Simulation summary

1. NiThI in C2/m: r2SCAN+rVV10 D(E$_F$) 0.42 per eV per atom
2. SrGaGe in P3m1: DFT-r2SCAN Sr 4d contribution to N(E$_F$) in states per eV per Sr atom 0.52, Ga 4s contribution to N(E$_F$) in states per eV per Ga atom 0.041, Ga 4p contribution to N(E$_F$) in states per eV per Ga atom 0.25, Ge 4s contribution to N(E$_F$) in states per eV per Ge atom 0.021, Ge 4p contribution to N(E$_F$) in states per eV per Ge atom 0.24
3. CoNi$_9$Cu$_2$ in P4/mmm: DFT-r2SCAN per-atom electron population of the occupied Co(3d) states 7.7, centroid of the occupied Co 3d PDOS (E$_F$ = 0) -3.28 eV, per-atom electron population of the occupied Ni(3d) states 8.8, centroid of the occupied Ni 3d PDOS (E$_F$ = 0) -2.17 eV, per-atom electron population of the occupied Cu(3d) states 9.7, centroid of the occupied Cu 3d PDOS (E$_F$ = 0) -3.09 eV
4. BaBeTh2N4 in Cmcm: DFT-r2SCAN electron effective mass along a 0.36 m0, conduction-band effective mass along b 0.60 m0, electron effective mass along [001] 0.90 m0
5. Ba5InSi2 in I4/mcm: DFT-r2SCAN shear modulus 13.7 GPa, Young modulus 34.4 GPa, Poisson's ratio 0.25, ρ 4.37 g/cm3, bulk modulus under hydrostatic loading 23.3 GPa, universal anisotropy factor A$_U$ 0.12
6. Bi$_3$CoO$_7$ in Ama2: r2SCAN+U main component V$_{zz}$ of the EFG tensor at Co 2.59 ×10²¹ V/m², electric field gradient asymmetry η at the cobalt nucleus 0.56, size of the Co NMR quadrupolar coupling C$_Q$ 26.4 MHz, Co NQR frequency ν$_{NQR}$ (highest line) 5.46 MHz
7. Mg$_3$Pd$_4$In$_2$ in P-3m1: DFT-r2SCAN NN Mg–Pd separation 2.72 Å, NN Pd–In separation 2.76 Å
8. LuPtSi in Pnma: DFT-r2SCAN interband ε$_2$ averaged over 800–2500 nm 21
9. TlAgOsCl$_6$ in C2: r2SCAN+rVV10 average volume per atom 27 Å3/atom
10. K$_2$Au$_2$PaTe$_4$ in C2/m: r2SCAN+rVV10 E above hull 16 meV atom⁻¹, cohesive energy 3.78 eV/atom, ρ 6.90 g/cm3, energy of formation including the spin-orbit interaction -0.848 eV/atom
11. Co$_5$PdPt$_2$ in I4/mmm: DFT-r2SCAN net magnetic moment μ 1.4 μB/atom
12. Mg$_4$InGa$_2$ in R-3m: DFT-r2SCAN mean Bader charge on magnesium atoms 1.47 e, mean Bader charge on indium atoms -1.10 e, mean Bader charge on gallium atoms -2.38 e
13. NaSiON in Pca2$_1$: DFT-HSE06 calculated direct band gap 5.64 eV, calculated E$_g$ (with SOC) 5.64 eV
14. HfZrZn$_2$In in Amm2: DFT-r2SCAN worst-axis resistivity scaling figure of merit ρ$_0$ × λ 21.9 ×10⁻¹⁶ Ω m²
15. C$_{16}$H$_8$F$_3$I$_3$N$_2$ in Pc: r2SCAN+rVV10 mean atoms-in-molecules (AIM) basin volume for C 10.3 Å^3, mean atoms-in-molecules (AIM) basin volume for H 6.7 Å^3, mean atoms-in-molecules (AIM) basin volume for N 15.6 Å^3, mean atoms-in-molecules (AIM) basin volume for I 42.8 Å^3, mean atoms-in-molecules (AIM) basin volume for F 15.9 Å^3
16. MgGeSb2 in I-42d: r2SCAN+rVV10 elastic stiffness constant C$_{11}$ 67.8 GPa, elastic stiffness constant C$_{12}$ 36.1 GPa, elastic stiffness constant C$_{13}$ 38.1 GPa, elastic stiffness constant C$_{33}$ 58.0 GPa, elastic stiffness constant C$_{44}$ 28.7 GPa, elastic stiffness constant C$_{66}$ 24.6 GPa